DFT results

compound; space group; method; result
AcSiBO5; P3121; r2SCAN; "⟨q_Bader⟩(Ac) 2.41 e; ⟨q_Bader⟩(Si) 3.31 e; ⟨q_Bader⟩(B) 2.44 e; ⟨q_Bader⟩(O) -1.63 e"
Ca1 Cu1 Ga1; C2/m; r2SCAN; "⟨q_Bader⟩(Ca) 1.35 e; ⟨q_Bader⟩(Cu) -0.72 e; ⟨q_Bader⟩(Ga) -0.63 e"
Al3 In1 Sc12; P4/mmm; r2SCAN; "⟨q_Bader⟩(In) -2.40 e; ⟨q_Bader⟩(Al) -2.38 e"
Rb4 S4 Sn1; P-43n; r2SCAN+rVV10; "⟨q_Bader⟩(Rb) 0.81 e; ⟨q_Bader⟩(Sn) 1.54 e; ⟨q_Bader⟩(S) -1.20 e"
MnAlF5; Immm; r2SCAN+U; "⟨q_Bader⟩(Mn) 1.69 e; ⟨q_Bader⟩(Al) 2.65 e; ⟨q_Bader⟩(F) -0.87 e"
L21 Co2TiAl; -; r2SCAN; "⟨q_Bader⟩(Co) -1.53 e; ⟨q_Bader⟩(Ti) 1.37 e; ⟨q_Bader⟩(Al) 1.70 e"
Al1 Pd2 Sr1; P6_3/mmc; r2SCAN; "⟨q_Bader⟩(Sr) 1.39 e; ⟨q_Bader⟩(Pd) -1.43 e; ⟨q_Bader⟩(Al) 1.47 e"
Mg1 Ru4 Si3; P4/mmm; r2SCAN; "⟨q_Bader⟩(Mg) 1.61 e; ⟨q_Bader⟩(Ru) -0.91 e; ⟨q_Bader⟩(Si) 0.68 e"